Simulation summary

compound; symmetry; system; method; remark; result
A15 Nb3Ge; #223; neutral point defect C_{i}, niobium-rich, 32 atoms/cell; TPSS; doubtful: it includes the strain energy of another functional's geometry; energy of formation 1.29 eV
TiNb3Mo2C3; P3m1; N substituting for C (next to 3 Mo and 3 Nb), 8.33% N; PBE; -; density of states within about 0.4 eV of the Fermi energy 0.545 states/eV per atom
Hf2ZrSe3Te3; #156; point defect Cl_{Te} (site 1 of 3), with 8.33% chlorine; r2SCAN+rVV10; doubtful; density of states within about 0.4 eV of the Fermi energy 0.187 states/eV per atom
HgReO3; #221; -; PBEsol; -; density of states within about 0.4 eV of the Fermi energy 0.527 states/eV per atom